First-principles data

formula  space group  system  functional  remark  result  expt.
CaZn2P2  P-3m1  -1.5% biaxial strain in the (0001) plane  HSE06@PBE  -  calculated band gap E_g 1.61 eV  -
Al₃CoTa₂  R-3m, No. 166  uniaxial [11-20] strain of +0.5%  r²SCAN+rVV10  -  DOS near E_F (about ±0.2 eV) 0.743 states/eV per atom; strain-induced change in total energy 0.335 meV atom⁻¹; uniaxial stress σ (positive in tension) 1.469 GPa  -
Al₂In₂PAs₃  P3m1, No. 156  -  DFT-PBEsol  -  minimum optical phonon frequency ω_min at the Γ point (imaginary modes negative) 39.77 cm⁻¹  -
B2 CoZr  Pm-3m, No. 221  -  DFT-PBEsol  not the ground state; without LO-TO splitting  top zone-centre optical mode 184 cm⁻¹  -
CN  Pnnm, No. 58  (010) biaxial strain, ε = -3%  DFT-HSE06  -  calculated band gap E_g 5.61 eV  -
Al₂HfTi₃C₂  P3m1, No. 156  -  WC  -  formation energy -0.76 eV/atom  -
AuCsS₂  P4/mbm, No. 127  -  BEEF-vdW  -  conduction-band effective mass 0.70 m_0  -
Cd₃MgS₄  P-43m, No. 215  (001) biaxial strain, ε = -2.4%  rev-vdW-DF2  without LO-TO splitting  top zone-centre optical mode 347 cm⁻¹  -
Au₂Zr₃Hf  P4mm, No. 99  -  DFT-r2SCAN  -  DOS near E_F (about ±0.2 eV) 0.413 states/eV per atom; polarization-averaged intraband plasma energy 3.551 eV; bare in-plane plasma frequency ω_p,ab 3.732 eV; c-axis Drude plasma frequency 3.160 eV; directionally averaged resistivity–mean free path product 20.97 10⁻¹⁶ Ω m²; basal-plane resistivity scaling figure of merit (ρ_0λ) 19.32 10⁻¹⁶ Ω m²  -
Cu₅Y  F-43m, No. 216  -  DFT-HSE06  doubtful: it includes the strain energy of another functional's geometry  formation energy -0.16 eV/atom  -
TaGaO₄  Cmmm, No. 65  -  mBJ  -  conduction-band effective mass 0.88 m_0  -
RhIrSrS₆  P312, No. 149  -  HISS  doubtful: it relaxed to a cell whose proportions differ from the given one's by over 8%  volume per atom 19.6 A^3/atom  -
CuZnAu₂Sc₂  I4/mmm, No. 139  -  DFT-r2SCAN  without LO-TO splitting  top zone-centre optical mode 260 cm⁻¹  -
Ac₄N₂O₃  C2/m, No. 12  -  AM05  -  calculated band gap E_g 1.57 eV  -
AlCuY  P-62m, No. 189  -  OFR2  -  formation energy -0.49 eV/atom  -
TiSi₃C₄  Pmm2, No. 25  (001) biaxial strain, ε = +1%  GFN1-xTB (tight binding)  -  volume per atom 11.4 A^3/atom  -
PtRhRuV  Pmmm, No. 47  -  PET-OMat-S (machine-learned potential)  -  VRH shear modulus G 153.0 GPa; isotropic Young's modulus in the Voigt–Reuss–Hill (VRH) scheme 382.7 GPa; Poisson's ratio (Hill) 0.250; longitudinal wave velocity of the polycrystalline aggregate 5.875 km/s; polycrystalline shear wave velocity 3.391 km/s; Θ_D (elastic) 464.6 K  -
In₃Hg₆Nb₂Ta  Cmmm, No. 65  -  r²SCAN+D3(BJ)+SOC  -  DOS near E_F (about ±0.4 eV) 0.542 states/eV per atom  -
PbMgAsP  I2₁2₁2₁, No. 24  -  r²SCAN+D3(BJ)  -  direction-averaged hole mass m_h (harmonic mean) 0.141 m_0  -
AuRb₄Cl₃  Cmmm, No. 65  -  DFT-PBEsol  -  Θ_D (elastic) 142.2 K  -
BiRuTa  F-43m, No. 216  -  PET-OMat-S (machine-learned potential)  -  bulk modulus K 167 GPa  -
RhNaCs₂Cl₆  Fm-3m, No. 225  -  DFT-PBEsol  -  conduction-band effective mass 0.70 m_0  -
Ti₂W₃Ta₂  R-3m, No. 166  at the lattice parameters of Ta₂W₃Mo₂  DFT-HSE06  -  DOS near E_F (about ±0.2 eV) 0.900 states/eV per atom  -
NiNbGe  I4/mmm, No. 139  -  DFT-r2SCAN  -  formation energy -0.48 eV/atom  -
RuFeCaGe₂  I-4m2, No. 119  -  DFT-HSE06  without LO-TO splitting  top zone-centre optical mode 260 cm⁻¹  -
Al₇As₂Sb₅  R3m, No. 160  uniaxial [11-20] strain of -1%  PET-OMAD-S (machine-learned potential)  -  volume per atom 27.2 A^3/atom  -
Al₃Co₄W  I4/mmm, No. 139  -  DFT-r2SCAN  -  total magnetic moment per atom 0.38 μB per atom  -
SrSnS3  R-3c  -  PBEsol+D3  -  formation energy -1.22 eV/atom  -
baddeleyite-type TiO₂  -  (001) biaxial strain, ε = +1.5%  DFT-HSE06  -  calculated band gap E_g 4.05 eV  unstrained TiO2 (phase not stated): band gap = 3.2 eV (bulk)
Pd2AuZn3  P4/mmm  +0.5% biaxial strain in the (001) plane  optB86b-vdW  -  volume per atom 14.7 A^3/atom  -
Ni₂Co₃  C2/m, No. 12  -  DFT-r2SCAN  -  minimum optical phonon frequency ω_min at the Γ point (imaginary modes negative) 186.4 cm⁻¹  -
Cs2Na3LiF6  C2  -  DFT-PBEsol  -  conduction-band effective mass 0.52 m_0  -